r2SCAN run on monoclinic MgIn3Sn (space group P21/c, #14) finished: energy above hull = 78 meV/atom
r2SCAN with HSE06 band edges run on monoclinic K4B10O15(OH)4 (space group C2/c, #15), hydrogen-site vacancy (V(H)), site 8f at 0.17 0.09 0.85 finished: unpaired electrons (charge +1) = 0.00, unpaired electrons (charge 0) = 1, unpaired electrons (charge -1) = 0.00
r2SCAN+U shifted to the HSE06 gap run on tetragonal BaCoF4 (space group I4/mcm, #140) finished: onset of direct absorption at 1 per μm = 5.09 eV, computed onset above band gap = 0.30 eV, onset of direct absorption at 10 per μm = 7.37 eV, direct absorption at 589 nm = 0.00 per μm, efficiency of an ideal solar cell 0.5 μm thick by direct absorption = 0.0 %
r2SCAN+U run on monoclinic NiP2O7 (space group P21, #4) finished: electron polaron mass = 1.3 m_e
r2SCAN with HSE06 band edges run on cubic HfW2O8 (space group P213, #198), niobium dopant on a hafnium site (Nb(Hf)), in the growth that favours it most (remark: further charges may be stable) finished: formation energy with Fermi level in mid gap = -0.15 eV
r2SCAN run on triclinic CdSnGeAsP (space group P1, #1) finished: rms displacement at 298 K (P, a) = 0.097 Å, rms displacement at 298 K (P, b) = 0.104 Å, rms displacement at 298 K (P, c) = 0.105 Å
r2SCAN + spin-orbit coupling run on tetragonal MnRh6Ir (space group P4/mmm, #123) finished: orbital moments (spins along a, Mn) = 0.025 μB, orbital moments (spins along b, Mn) = 0.028 μB
r2SCAN run on tetragonal TaRhIrGa (space group I-4m2, #119) finished: field gradient Vzz (Ir) = -5.07 ×10²¹ V/m², field gradient's asymmetry (Ir) = 0.00, quadrupole coupling size (Ir) = 100 MHz, highest NQR line (Ir) = 50.0 MHz
r2SCAN run on La5Ir2Zn5 (space group C2/m), 193Ir Mössbauer spectrum finished: quadrupole splitting (Ir) = 4.87 mm/s, field gradient Vzz (Ir) = 31.4 ×10²¹ V/m², field gradient's asymmetry (Ir) = 0.18
r2SCAN run on tetragonal Co4Ir (space group I4/m, #87) finished: quadrupole coupling size (Ir) = 28.0 MHz, highest NQR line (Ir) = 14.0 MHz
r2SCAN run on cubic Sm3DyN4 (space group Pm-3m, #221) finished: energy above hull = 14 meV/atom
r2SCAN run on tetragonal LaIr4In6 (space group I-42m, #121) finished: field gradient Vzz (Ir) = 20.1 ×10²¹ V/m², field gradient's asymmetry (Ir) = 0.18